Simulation summary

Q: What does r2SCAN meta-GGA give for VPdAu2 [P21/m]?
A: The E above hull is 48 meV atom⁻¹.

Task: estimate the r2SCAN+rVV10 result for the 197Au Mössbauer spectrum of CuAuTe2 [I-42d].
Answer: Mössbauer quadrupole splitting of gold 0.50 mm/s, electric field gradient V_zz at Au 4.74 ×10²¹ V/m² and η_Q(Au) 0.00

Task: estimate the r2SCAN + SOC result for holes in BaAl2O4 [P6322].
Answer: maximum power factor per unit relaxation time (PF/τ) at room temperature 24 ×10¹⁰ W/(m K² s), maximum power factor per unit relaxation time (PF/τ) at 600 K 30 ×10¹⁰ W/(m K² s) and maximum power factor per unit relaxation time (PF/τ) at 900 K 30 ×10¹⁰ W/(m K² s)

Q: What does r2SCAN + SOC give for LaCo5P2 [Immm]?
A: The μ_orb of La (spins ∥ b) is -0.012 Bohr magnetons and the orbital moment of La for a-axis magnetisation is -0.011 Bohr magnetons.

Task: estimate the r2SCAN meta-GGA result for KHC3O2 [P21/c] (for T = 300 K).
Answer: b-axis lattice thermal conductivity 0.97 W/mK

Q: What does r2SCAN meta-GGA give for Y2TiMnSi2 [P-4m2]?
A: The per-atom electron population of the occupied Si(3p) states is 3.3 and the occupied Si 3p band center relative to the Fermi level is -2.55 eV.

Q: What does r2SCAN + SOC give for CIPS (CuInP2S6)?
A: The intrinsic S at T = 900 K (DOS scattering model) is -1035 μV K⁻¹.

Q: What does HSE06 hybrid DFT give for the (110) face of FeCr2Se4 [C2/m] (terminated by Se over Cr, from the bulk band edges)?
A: The CBM depth below vacuum is 4.5 eV.

Task: estimate the r2SCAN meta-GGA result for MnCoIr6 [P4/mmm].
Answer: Co quadrupolar coupling constant C_Q (absolute value) 3.18 MHz and highest zero-field quadrupole resonance frequency of the Co nuclei 0.682 MHz

Q: What does r2SCAN meta-GGA give for SrIr2Ga5 [Immm]?
A: The Ir quadrupolar coupling constant C_Q (absolute value) is 206 MHz and the highest zero-field quadrupole resonance frequency of the Ir nuclei is 111 MHz.

Q: What does r2SCAN meta-GGA give for SrIrAl9 [P63/mmc]?
A: The electric field gradient V_zz at Ir is -4.70 ×10²¹ V/m² and the η_Q(Ir) is 0.00.

Task: estimate the r2SCAN with HSE06 band edges result for interstitial O (O_i) in powellite (CaMoO4) (in the growth environment that most promotes this defect) (remark: further charges may be stable).
Answer: formation energy at the VBM for charge state +2 1.14 eV

Task: estimate the r2SCAN meta-GGA result for Sc2Mg2Ir4B [I4/mmm].
Answer: electric field gradient V_zz at Ir 33.2 ×10²¹ V/m², η_Q(Ir) 0.14, Ir quadrupolar coupling constant C_Q (absolute value) 654 MHz and highest zero-field quadrupole resonance frequency of the Ir nuclei 328 MHz

Q: What does r2SCAN with HSE06 band edges give for a Ho substitutional on Ba (HoBa) in Ba7Zr(BO3)6 [R-3] (at (0, 0, 0) on Wyckoff site 3a, growth optimized to form this defect) (remark: further charges may be stable)?
A: The formation energy at the VBM for charge state 0 is 1.02 eV.

Q: What does r2SCAN meta-GGA give for the 197Au Mössbauer spectrum of 2H-AuAlO2 [P63/mmc]?
A: The Mössbauer quadrupole splitting of gold is -1.35 mm/s, the electric field gradient V_zz at Au is -12.7 ×10²¹ V/m² and the η_Q(Au) is 0.00.

Task: estimate the r2SCAN meta-GGA result for Zr4CuAl [I422].
Answer: interstitial electron count per f.u. 0.14